Calculated properties

At the transition-state theory with Eckart tunneling on r2SCAN-D4//ωB97X-D3(BJ) level, the gas-phase reaction of MoBr4 with HN(CH3)2 to form Mo(N(CH3)2)Br3 by proton transfer and HBr elimination (remark: the same calculation in ωB97M-V missed its lab check on rates) shows a log10 of the rate constant in cm³ molecule⁻¹ s⁻¹ (100 °C, high-pressure limit) of -16.2, a log10 of the rate constant in cm³ molecule⁻¹ s⁻¹ (200 °C, high-pressure limit) of -15.7, a log10 of the rate constant in cm³ molecule⁻¹ s⁻¹ (300 °C, high-pressure limit) of -15.3 and a log10 of the rate constant in cm³ molecule⁻¹ s⁻¹ (400 °C, high-pressure limit) of -15.1.

At the RPBE//rev-vdW-DF2 level, the reaction CH3NC* → CH3N* + C* on Sc/Si-terminated ScSi(010) (axes c < a < b) shows an activation barrier from the adsorbed reactant of 1.28 eV.

At the DFT-PBEsol level, Cl diffusion along the coincidence interface of Cu(111) with N-terminated WC-type TaN(0001) (matched at 4:3 surface cells, rotated by 30°, TaN strained by -0.6% and -0.6%) (remark: the same calculation in r2SCAN missed its lab check; an idealized interface) shows an activation energy including any defect formation (along [-101]) of 0.88 eV, an activation energy including any defect formation (along [1-21]) of 0.88 eV, an activation energy in the easiest direction minus the bulk's of -0.72 eV and an activation energy in the easiest direction minus the bulk's, plus the segregation energy of -0.93 eV.

According to ωB97M-V/SMD//B3LYP-D4, the aqueous cleavage of the Sc-N bond of ScF2(H2O)-NHSc(OH)2(H2O) (a cluster model of ScN) by H2O2 (keeping its O-O bond) (3 further explicit waters, etchant at 1 mol/L, a path on which the metal first binds the new group) (remark: this method missed its lab check; includes the metal's uptake of water; the metal may hold too few waters; forms with a further bridge, which can be much lower, were left out) has a Gibbs energy of the reactant complex relative to the separated reactants (25 °C) of -78.4 kJ/mol, a Gibbs energy of the first transition state relative to the separated reactants (Sc-O forms and H transfer, 25 °C) of -52.2 kJ/mol, a Gibbs energy of the intermediate relative to the separated reactants (with the bond whole and a new group other than water on the metal, 25 °C) of -95.1 kJ/mol, a Gibbs energy of the second transition state relative to the separated reactants (Sc-N breaks and H transfer, 25 °C) of -45.8 kJ/mol and a Gibbs energy of the product complex relative to the separated reactants (25 °C) of -155.6 kJ/mol.

According to RPBE, an isolated Co adatom on a pseudomorphic Ru monolayer on Rh(111) (remark: the same calculation in r2SCAN+rVV10 missed its lab check on metal adatoms; the added element's arrangement is assumed) has an adsorption energy from the free atom (negative if bound) of -3.744 eV.

According to DFT-HSE06, an O vacancy near the interface of SiO2 on the polar faces of Al0.25Ga0.75N (4.4 Å into the amorphous SiO2 from interface 1, the metal face, (0001), of Al0.25Ga0.75N against SiO2, at a site bonded to 2 Si) (remark: one site in one model) has a net spin moment (charge state +1) of 1 μB, a shortest distance across the vacancy, Si-Si (charge state +1) of 5.72 Å and a largest Hirshfeld spin of one atom, on Si (charge state +1) of 0.71 μB.

At the DFT-HSE06 level, a Si dangling bond (backed by one Ge, one O and one Si) with Sb in place of the Si near the interface of HfO2/SiO2 on Si0.5Ge0.5(001) strained to Si (0.6 Å into the Si0.5Ge0.5 from interface 1, the upper (001) face of Si0.5Ge0.5 against SiO2) (remark: one site in one model) shows a net spin moment (charge state -2) of 0.00 μB, a length of the Sb atom's shortest bond, to Si (charge state -2) of 2.516 Å and an intrinsic atomic orbital (IAO) charge of the Sb atom (charge state -2) of -0.17 e.

According to DFT-HSE06, molybdenum on the gallium site in beta-gallium(III) oxide in C2/m (charge +1, spin 1, on the Ga site with 6 O at a mean 2.00 Å, about C1 symmetry, nucleus: Mo with 6 O at 1.94 to 2.11 Å, part of the defect and with the most spin) has a net spin on the atom (in its Voronoi cell) of 1.624 electrons, a net s spin on the atom (in its PAW sphere) of 0.007 electrons, a net p spin on the atom (in its PAW sphere) of -0.001 electrons, a net d spin on the atom (in its PAW sphere) of 1.498 electrons and a net f spin on the atom (in its PAW sphere) of 0.002 electrons.

According to rev-vdW-DF2, the formation of CH3* and H* from CH4* on the Al/Co-terminated CoAl(110) slab with Al(CH3) preadsorbed at a surface density of 6.6 nm⁻² (0.91 nm² cell) (remark: this method missed its lab check on clean surfaces' barriers; the barrier may be too high, as the path starts above the reactants' lowest state) has an activation barrier from the adsorbed reactant of 1.33 eV, an energy of the transition state relative to the gas-phase reactant of 1.23 eV and an energy of the transition state less that on the clean surface, both relative to the gas of 0.75 eV.

According to DFT-r2SCAN, a nitrogen–nitrogen defect pair (N_O–N_O) in monoclinic hafnia (in its lowest form at each charge) (remark: the spin is unsure; its two charges lie on unlike sites or axes; not checked against measurements) has a transition level above valence band (+3/+2) of 1.34 eV, a pressure coefficient of the transition level's height above the valence band (+3/+2) of 2 meV/GPa and a pressure coefficient of the transition level's depth below the conduction band (+3/+2) of 4 meV/GPa.

At the r2SCAN ΔSCF on r2SCAN+rVV10 geometries level, a C atom (in a molecule with no bond to the surface; bonded to 3 H and N; one of 3 alike) of intact adsorbed AlH3(NMe3) on α-cristobalite SiO2(101) with 4.9 Q³ silanols/nm² (coverage 0.61 per nm²) (remark: its lab check passed, but had no case like this) shows a core-level C 1s binding energy (from the vacuum level of the adsorbate-free surface, calibrated to one measured line) of 292.11 eV.

According to r2SCAN+rVV10, CO adsorbed on fluorinated α-Al2O3(0001), with 5.1 terminal F and 5.1 bridging F per nm² (coverage 0.73 per nm², intact) (remark: not checked against measurements) has an adsorption energy (negative if bound) of -0.44 eV.

At the DD-PBE0 on HSE06 geometries level, antimony on the yttrium site in bixbyite yttria (charge -3, spin 1/2, on the Y site with 6 O at a mean 2.28 Å, about C2 symmetry, nucleus: O with 3 Y at 2.20 to 2.23 Å, 3.26 Å from the atom with the most spin, mean of 2 alike) (remark: this charge is never the stable one) shows an isotropic ¹⁷O hyperfine coupling a of -12.7 MHz, an axial ¹⁷O hyperfine coupling b (A∥ = a + 2b) of -3.27 MHz, a quadrupole coupling eQVzz/h of ¹⁷O of -0.77 MHz and a net spin on the atom (in its Voronoi cell) of 0.028 electrons.

At the PBEsol on r2SCAN+rVV10 geometries level, perovskite-phase BaTiO3 with 1 bismuth and 1 sodium co-substituted for barium in every 8 formula units (lowest arrangement found, stress-free, space group Cm, pseudocubic axes a ≤ b ≤ c) (remark: this method missed its lab check; functionals give different space groups) shows an optical permittivity along a of 6.21, an optical permittivity along b of 6.21 and an optical permittivity along c of 5.45.

At the PBEsol on HSE06 geometries level, Ta on Hf's site in HfZrO4 in Pc (polar orthorhombic phase, Hf and Zr in alternate (001) planes, charge -1, spin 1, about C1 symmetry, nucleus: Ta with 7 O at 2.11 to 2.30 Å, part of the defect and with the most spin) shows a net spin on the atom (in its Voronoi cell) of 1.026 electrons.

According to PBEsol on HSE06 geometries, interstitial O (charge -2; 1.1 Å into the amorphous InGaZnO4 from the interface; nearest its centre are O at 0.0 Å, Zn at 2.0 Å and Hf at 2.1 Å) in a stack of bilayer of a-HfO2 on top of a-InGaZnO4 (remark: atoms' shifts narrowly missed their lab check; one small model of the interface; includes a wider rearrangement of the stack; atoms move off their sites) has an initial-state O 1s binding-energy shift caused by the defect (one atom 2.9 Å from the defect's centre, the higher in value of 2 sorts there) of -0.37 eV, an initial-state O 1s binding-energy shift caused by the defect (one atom 3.0 Å from the defect's centre) of -0.58 eV, an initial-state O 1s binding-energy shift caused by the defect (one atom 3.1 Å from the defect's centre) of -0.22 eV, an initial-state In 3d binding-energy shift caused by the defect (one atom 3.2 Å from the defect's centre) of -0.91 eV, an initial-state Ga 2p binding-energy shift caused by the defect (one atom 3.3 Å from the defect's centre) of -0.04 eV and an initial-state O 1s binding-energy shift caused by the defect (one atom 3.3 Å from the defect's centre, the lower in value of 2 sorts there) of -0.42 eV.

According to DFT-HSE06, a magnesium–magnesium defect pair (Mg_B–Mg_B) in hexagonal boron nitride (at the measured lattice, charge -1, spin 1/2, about C1 symmetry, nucleus: N with 1 B at 1.38 Å and 2 Mg at 1.92 to 2.00 Å, with the most spin) (remark: this charge is never the stable one) has a net p spin on the atom (in its PAW sphere) of 0.541 electrons.

According to r2SCAN-D4/SMD//B3LYP-D4, Si–O bond cleavage in SiF3-OHf(OH)3 (hafnium silicate cluster model) by H3PO4 in aqueous solution (3 further explicit waters, etchant at 1 mol/L, associative path) (remark: this method missed its lab check; includes the metal's uptake of water; the metal may hold too few waters; forms with a further bridge, which can be much lower, were left out) has a Gibbs energy of the reactant complex relative to the separated reactants (25 °C) of -63.1 kJ/mol, a Gibbs energy of the first transition state relative to the separated reactants (Si-O forms, 25 °C) of -31.8 kJ/mol, a Gibbs energy of the first intermediate relative to the separated reactants (adduct, 25 °C) of -60.1 kJ/mol, a Gibbs energy of the second transition state relative to the separated reactants (H transfer, 25 °C) of -24.7 kJ/mol, a Gibbs energy of the second intermediate relative to the separated reactants (adduct, 25 °C) of -38.0 kJ/mol and a Gibbs energy of the third transition state relative to the separated reactants (Si-O breaks, 25 °C) of -5.6 kJ/mol.

According to HISS, interstitial N next to interstitial O in diamond cubic Si in Fd-3m (net spin 1 μB at charge 0 and 0 μB at charge -1) (remark: one charge is never the lowest (negative U); this method missed its lab check) has a transition level above valence band (0/-1) of 1.36 eV and a transition level below conduction band (0/-1) of 0.07 eV.

According to r2SCAN on HSE06 geometries, platinum on the zirconium site in baddeleyite (zirconium dioxide) (charge -1, spin 1/2, about C1 symmetry, nucleus: O with 1 Pt at 1.99 Å and 2 Zr at 2.06 to 2.09 Å, 1.99 Å from the atom with the most spin) (remark: this charge is never the stable one; in a test radical the isotropic part was over 25% off the all-electron value) has an isotropic ¹⁷O hyperfine coupling a of -6.64 MHz and an axial ¹⁷O hyperfine coupling b (A∥ = a + 2b) of -2.23 MHz.

At the r2SCAN on HSE06 geometries level, a gallium–vacancy defect pair (Ga_Si–V_C) in 4H-silicon carbide (4H polytype, charge 0, spin 1/2, on the hexagonal site of Si and the quasi-cubic site of C, about Cs symmetry, nucleus: C with 4 Si at 1.87 to 1.89 Å, 4.88 Å from the atom with the most spin, mean of 2 alike) shows a net spin on the atom (in its Voronoi cell) of 0.032 electrons.

According to optB88-vdW//rev-vdW-DF2, Mo(PhEt) adsorbed on Mo(321) precovered with 13.2 O per nm² (1.67 nm² cell, PhEt: ethylbenzene) (remark: the same calculation in rev-vdW-DF2 missed its lab check on clean surfaces; the layer has a lower arrangement that the search missed) has a formation energy (against Mo(s), CH4(g) and H2(g)) of 5.42 eV.

At the DFT-r2SCAN level, antimony diffusing interstitially in zircon-type ZrSiO4 (path: the lowest for long-range travel along one line, charge +3) (remark: not checked against measurements) shows a migration barrier at a hydrostatic volume change of -1.5% of 1.669 eV, a migration barrier at a hydrostatic volume change of +1.5% of 1.752 eV, a migration barrier at -2% biaxial strain in the (001) plane of 1.617 eV, a migration barrier at -1% strain under uniaxial stress along [100] in the most favourable orientation of 1.714 eV and a migration barrier at +1% strain under uniaxial stress along [100] in the most favourable orientation of 1.740 eV.

According to DFT-HSE06, Ta migration by the interstitial mechanism in HfSiO4 in I41/amd (path: the lowest for long-range travel along one line, charge +2) (remark: a rival form or path lies close; the supercell may bias an open shell's anisotropy; not checked against measurements) has a slope of the migration barrier with tensile biaxial strain in the (001) plane of -135 meV/%, a slope of the migration barrier with tensile strain under uniaxial stress along [100] (minimum over orientations) of -65 meV/% and a slope of the migration barrier with tensile strain under uniaxial stress along [100] (maximum over orientations) of -64 meV/%.